Calculated properties

At the MS0 level, a neutral Ge-on-Si antisite (site 1 of 3) in GeSi3C [R-3m] (40-atom cell, from the pure elements) (remark: doubtful: it includes the strain energy of another functional's geometry) shows a formation energy of 0.18 eV.

At the mTASK level, Y4GaAsS2 [P2/m] shows a near-Fermi-level density of states (DOS, window half-width ≈ 0.4 eV) of 0.193 states/eV per atom.

At the r²SCAN level, Ba1 Ni1 Sb1 (001) [P2_13, no. 198] (t_film = 13.6 Å) shows a mean nearest-neighbour (NN) spacing of 2.644 angstrom, a film thickness measured between the outermost atomic centers of 12.10 angstrom and a smallest interatomic separation of 2.390 angstrom.

According to r²SCAN, gallium incorporated on the germanium sublattice in Ag2 Ge1 S3 [Cmc2_1, no. 36] (sublattice concentration 1/6) has a substitution energy E_sub of -0.50 eV.